Calculations on CaV3O8 [C2/m] with r2SCAN meta-GGA yield a minimum interatomic distance of 1.637 angstrom.
Calculations on Ga$_{4}$P$_{3}$Sb [Cm] with HSE06 hybrid DFT yield a minimum interatomic distance of 2.338 angstrom.
Calculations on LaBa$_{3}$O$_{4}$ [C2/m] with r2SCAN meta-GGA yield a minimum interatomic distance of 2.500 angstrom.
Calculations on InAu$_{6}$Sc$_{2}$ [C2/m] with r2SCAN meta-GGA yield a minimum interatomic distance of 2.852 angstrom.
Calculations on ZnSr$_{2}$NAs [P2$_{1}$/m] with HSE06 hybrid DFT yield a minimum interatomic distance of 1.919 angstrom.
With HSE06 hybrid DFT, we obtain for VLiF$_{6}$ [C2/m] a minimum interatomic distance of 1.767 angstrom.
With r2SCAN meta-GGA, we obtain for CaAg3Ga3 [P21/m] a minimum interatomic distance of 2.600 angstrom.
Calculations on NiMnIn$_{2}$O$_{6}$ [P2$_{1}$/c] with HSE06 hybrid DFT yield a minimum interatomic distance of 1.877 angstrom.
Calculations on TiTa$_{3}$C$_{3}$Si [Cm] with DFT (PBEsol) yield a minimum interatomic distance of 2.094 angstrom.
Calculations on Ag$_{4}$Au$_{3}$ [C2/m] with r2SCAN meta-GGA yield a minimum interatomic distance of 2.720 angstrom.
Calculations on LaBrI$_{2}$ [P2$_{1}$/m] with HSE06 hybrid DFT yield a minimum interatomic distance of 3.087 angstrom.
Calculations on HgK$_{2}$SeTe [P2$_{1}$/m] with HSE06 hybrid DFT yield a minimum interatomic distance of 2.515 angstrom.
With DFT (PBEsol), we obtain for AlNi$_{5}$Pt$_{6}$ [C2/m] a minimum interatomic distance of 2.603 angstrom.
With r2SCAN meta-GGA, we obtain for FeBaN$_{3}$ [C2/m] a minimum interatomic distance of 1.174 angstrom.
With HSE06 hybrid DFT, we obtain for the (100) surface of Fr2RbNbTe4 [I-42m] (9.2 Å film) a minimum interatomic distance of 2.588 angstrom.
With r2SCAN meta-GGA, we obtain for VRbCl$_{6}$ [C2/m] a minimum interatomic distance of 2.232 angstrom.
With HSE06 hybrid DFT, we obtain for CsTeSe$_{3}$ [P2$_{1}$/c] a minimum interatomic distance of 2.347 angstrom.
Calculations on BiFePb$_{2}$O$_{6}$ [C2/m] with r2SCAN meta-GGA (remark: not the ground state) yield a minimum interatomic distance of 1.851 angstrom.
With r2SCAN meta-GGA, we obtain for W$_{5}$V$_{2}$ [C2/m] a minimum interatomic distance of 2.676 angstrom.
With HSE06 hybrid DFT, we obtain for SnMgPAs [Cc] a minimum interatomic distance of 2.520 angstrom.